DFT results

When ordered InP0.5As0.25Sb0.25 [#111] is calculated with SCAN (remark: doubtful: it includes the strain energy of another functional's geometry), the formation enthalpy is -0.27 eV per atom. When TaTiLi2 [#25] is calculated with SevenNet-l3i5 (machine-learned potential), the formation enthalpy is 0.36 eV per atom. When ordered ScIn0.5Al0.5O3 [#187] is calculated with vdW-DF2 (remark: doubtful: it includes the strain energy of another functional's geometry), the formation enthalpy is -3.08 eV per atom. We ran rev-vdW-DF2 on FePbCO2 [#123] and found that its formation enthalpy is -0.17 eV per atom. When ordered Mg3Sb1.5As0.5 [#166] is calculated with MACE-MPA-0 (machine-learned potential), the formation enthalpy is -0.32 eV per atom. When Cu2CdSr2Bi2O8 [#139] is calculated with PBE+D3 (remark: doubtful: it includes the strain energy of another functional's geometry), the formation enthalpy is -1.38 eV per atom. We ran PBE+U on ordered Cs0.5K1.5MnF6 [#115] and found that its formation enthalpy is -2.91 eV per atom. When PtRuZrSi2 [#119] is calculated with PET-OMat-S (machine-learned potential), the formation enthalpy is -0.86 eV per atom.